{"formula": "BaYAgSe2S", "sg": "Cmcm", "xc": "r2SCAN+rVV10 shifted to the HSE06 gap", "computed absorption onset relative to the band gap [eV]": 0.55, "direct optical absorption onset E_onset at 10 μm⁻¹ [eV]": 3.67, "absorption coefficient at 589 nm from direct transitions [per μm]": 0.00, "ideal solar conversion efficiency of a 0.5 micron thick PV cell without phonon-assisted absorption [%]": 6.3}
{"formula": "EuAu", "sg": "Pnma", "xc": "r2SCAN meta-GGA", "elastic stiffness constant C44 [GPa]": 25.0, "elastic stiffness constant C55 [GPa]": 18.5, "elastic stiffness constant C66 [GPa]": 29.9}
{"formula": "Ca2Sc4P3O2", "sg": "I4/mmm", "xc": "r2SCAN meta-GGA", "volume-specific absorption cross-section σ_abs/V of a small sphere in H₂O (400–700 nm) [μm²/μm³]": 11, "volume-specific absorption cross-section σ_abs/V of a small sphere in H₂O (700–1350 nm) [μm²/μm³]": 12}
{"formula": "C16H20Co3N14O12", "sg": "P-1", "xc": "r2SCAN+rVV10", "magnetization [T]": 0.17}
{"formula": "C12H12I2N2Zn", "sg": "C2/c", "xc": "r2SCAN+rVV10", "effective mass of electrons [m_e]": 14.00}
{"formula": "Ba4Zn3", "sg": "R-3m", "xc": "r2SCAN meta-GGA", "magnetization [T]": 0.007, "spin polarization at E_F [%]": 1}
{"formula": "Ca(N3)2", "sg": "Fddd", "xc": "HSE06 hybrid DFT", "computed energy gap [eV]": 4.76}
{"formula": "strontium indium sulfide", "sg": "Cmcm", "xc": "HSE06 hybrid DFT", "computed energy gap [eV]": 1.75}
{"formula": "Ba10MgMn6O24F2", "sg": "P1", "xc": "r2SCAN+U", "E_VBM − E_VBM(opposite spin) [eV]": 1.60, "energy of the other spin channel's band edge above the conduction band minimum [eV]": 0.99}
{"formula": "Ca2Rh3Ge", "sg": "R-3m", "xc": "r2SCAN meta-GGA", "lightness (L*)": 82, "redness (a*)": -1, "CIE b*": 3, "CIELAB chroma C*": 4}
{"formula": "Ra2AcNbO6", "sg": "C2/m", "xc": "r2SCAN meta-GGA", "mean Bader charge on radium atoms [e]": 1.61, "mean Bader charge on actinium atoms [e]": 2.21, "mean Bader charge on niobium atoms [e]": 2.87, "mean Bader charge on oxygen atoms [e]": -1.39}
{"formula": "La2CoCuGa", "sg": "P21/m", "xc": "r2SCAN meta-GGA", "cobalt electric field gradient (V_zz) [×10²¹ V/m²]": -3.84, "asymmetry parameter η of the Co EFG tensor": 0.54, "absolute value of the nuclear quadrupole coupling constant of cobalt [MHz]": 39.0, "highest ν_NQR(Co) [MHz]": 8.09, "copper electric field gradient (V_zz) [×10²¹ V/m²]": 3.02, "asymmetry parameter η of the Cu EFG tensor": 0.82}
{"formula": "Ti2VO5(OH)", "sg": "P21/c", "xc": "r2SCAN+U", "O–H nearest-neighbor distance [angstrom]": 0.98, "Ti–O nearest-neighbor distance [angstrom]": 1.84, "V–O nearest-neighbor distance [angstrom]": 1.94}
{"formula": "K2LiPaS4", "sg": "P2/m", "xc": "r2SCAN+rVV10 shifted to the HSE06 gap", "direct optical absorption onset E_onset at 1 μm⁻¹ [eV]": 3.02, "computed absorption onset relative to the band gap [eV]": 0.15, "direct optical absorption onset E_onset at 10 μm⁻¹ [eV]": 3.26, "absorption coefficient at 589 nm from direct transitions [per μm]": 0.00, "ideal solar conversion efficiency of a 0.5 micron thick PV cell without phonon-assisted absorption [%]": 4.3}
{"formula": "Pr6Mg23C", "sg": "Fm-3m", "xc": "r2SCAN meta-GGA", "n(Pr 5d) per atom summed over filled states": 2.7, "normalized first moment of the occupied Pr 5d projected density of states about E_F [eV]": -1.23, "n(C 2p) per atom summed over filled states": 3.2, "normalized first moment of the occupied C 2p projected density of states about E_F [eV]": -1.81}
{"formula": "BaMgPdAg", "sg": "R3m", "xc": "r2SCAN meta-GGA", "lightness (L*)": 80, "redness (a*)": 4, "CIE b*": 8, "CIELAB chroma C*": 9}
{"formula": "In2AlAs3", "sg": "I-4m2", "xc": "r2SCAN+rVV10 shifted to the HSE06 gap", "computed absorption onset relative to the band gap [eV]": 0.09, "direct optical absorption onset E_onset at 10 μm⁻¹ [eV]": 2.49, "absorption coefficient at 589 nm from direct transitions [per μm]": 5.7, "ideal solar conversion efficiency of a 0.5 micron thick PV cell without phonon-assisted absorption [%]": 29.8}
{"formula": "BiGaO3", "sg": "R3c", "xc": "r2SCAN shifted to the HSE06 gap", "real part of the refractive index at 589 nm with the electric field perpendicular to c": 2.39, "c-axis refractive index at 589 nm": 2.33}
{"formula": "RbPbBi", "sg": "Imm2", "xc": "r2SCAN+rVV10", "enthalpy of formation [eV atom⁻¹]": -0.38}
{"formula": "La2Pd3Al2", "sg": "Cmcm", "xc": "r2SCAN meta-GGA", "aluminum electric field gradient (V_zz) [×10²¹ V/m²]": -0.91, "asymmetry parameter η of the Al EFG tensor": 0.70, "absolute value of the nuclear quadrupole coupling constant of aluminum [MHz]": 3.22, "highest ν_NQR(Al) [MHz]": 0.895}
{"formula": "TaCoGe", "sg": "F-43m", "xc": "r2SCAN meta-GGA", "n(Ge 4p) per atom summed over filled states": 3.1, "germanium 4p band centre (filled states only, valence band top at zero) [eV]": -3.01}
{"formula": "BiCuNiO4", "sg": "Imma", "xc": "r2SCAN+U", "n(Bi 6s) per atom summed over filled states": 1.2, "normalized first moment of the occupied Bi 6s projected density of states about E_F [eV]": -10.08, "n(Bi 6p) per atom summed over filled states": 1.1, "normalized first moment of the occupied Bi 6p projected density of states about E_F [eV]": -5.65, "n(Cu 3d) per atom summed over filled states": 9.7, "normalized first moment of the occupied Cu 3d projected density of states about E_F [eV]": -1.04}
{"formula": "LiBa2GaSe4", "sg": "P21/m", "xc": "r2SCAN+rVV10 shifted to the HSE06 gap", "index of refraction for b-polarized light (589 nm)": 2.42, "n(589 nm) nearly ⊥ bc": 2.44, "n (λ = 589 nm, E at 3° to c)": 2.46}
{"formula": "La4Rh2Au", "sg": "I-42d", "xc": "r2SCAN meta-GGA", "La–Rh nearest-neighbor distance [angstrom]": 2.76, "La–Au nearest-neighbor distance [angstrom]": 3.03}